When a two-dimensional structure of CaH$_2$O$_2$ in P$\bar{3}$m1 (1 ML) is calculated with r2SCAN+D3(BJ), the electron affinity χ is 0.8 eV.
We ran DFT (PBE) on the neutral point defect Ge$_{Zn}$ in MgZnGeO$_4$ in I2$_1$2$_1$2$_1$ (28-atom supercell, referenced to the pure elements) and found that its defect formation energy is 1.8 eV.
We ran DFT (PBEsol) on a (010)-oriented surface of PtPdGe$_2$ (platinum palladium germanide) in Pmn2$_1$ (film 11.4 angstroms in thickness) and found that its work function Φ is 4.7 eV.
We ran MACE-MPA-0+D3(BJ) (machine-learned potential) on ZnHfO$_3$ (zinc hafnium oxide) in R3c and found that its heat of formation is -2.8 eV per atom.
We ran PBE+D3(BJ) on a sheet of Fe2PBr in P4mm (3 layers) and found that its average nearest-neighbour interatomic distance is 2.355 angstrom, its distance between the outermost atomic planes is 14.91 angstrom and its mean interlayer spacing ⟨d⟩ is 5.771 angstrom.
When the (100) surface of Bi2OSe2 in P4/nmm (8.1 Å film) is calculated with DFT (PBE), the VBM depth below vacuum is 5.2 eV.
We ran PET-OMAD-S (machine-learned potential) on the point defect Ag$_{Cu}$ in CuOsO$_3$ (copper osmium oxide) in R$\bar{3}$c (sublattice concentration 1/8) and found that its substitution energy is 1.0 eV.
When the point defect Bi$_{Ge}$ in Pd$_2$SiGe in Pmc2$_1$ (Bi doping level: 12.5%) is calculated with DFT (PBEsol), the electronic density of states near the Fermi level (within about 0.4 eV) is 0.297 states/eV per atom.
We ran HSE06 hybrid DFT on a (11-20) film of ScInN2 (about 8 Å thick ({110} on the underlying cubic axes)) and found that its electron affinity χ is 3.5 eV.
We ran WC on LiVO$_2$ (lithium vanadium oxide) in P4/mmm and found that its electronic density of states near the Fermi level (within about 0.4 eV) is 0.509 states/eV per atom and its largest local magnetic moment (spin contribution) is 1.246 μB.
We ran r2SCAN meta-GGA on a (101)-oriented film of intermetallic NiFe (~10 Å thick ({111} of the parent cubic lattice), outermost Fe replaced by Ru) and found that its electronic density of states near the Fermi level (within about 0.2 eV) is 0.679 states/eV per atom, its spin polarization ratio near the Fermi energy is -30.38 % and its largest local magnetic moment (spin contribution) is 3.082 μB.
We ran HSE06 hybrid DFT on the neutral point defect S$_{Te}$ in Ba$_4$In$_2$S$_5$Te$_2$ in P4/mbm (26 atoms/cell) and found that its computed largest gap near E$_F$ is 3.027 eV and its computed occupied-unoccupied gap is 3.027 eV.
When the point defect Ga$_{C}$ (site 2 of 4) in SnGe$_7$C$_4$ in Cm (Ga doping level: 25%) is calculated with DFT (PBEsol), the electronic density of states near the Fermi level (within about 0.4 eV) is 0.178 states/eV per atom.
We ran r2SCAN meta-GGA on In$_4$Ga$_2$As$_5$P in Cm and found that its average bond length from P to its 4 closest atoms is 2.499 angstrom and its average bond length from As to its 4 closest atoms is 2.582 angstrom.
We ran DFT (PBE) on MoPAs(010) surface in Cmc2$_1$ (film 5.8 angstroms in thickness) and found that its electronic density of states near the Fermi level (within about 0.2 eV) is 0.809 states/eV per atom.
We ran HSE06@PBE on a (11$\bar{2}$0)-oriented surface of InGa$_3$P$_4$ (indium gallium phosphide) in P3m1 (film 4.0 angstroms in thickness) and found that its VBM depth below vacuum is 6.2 eV.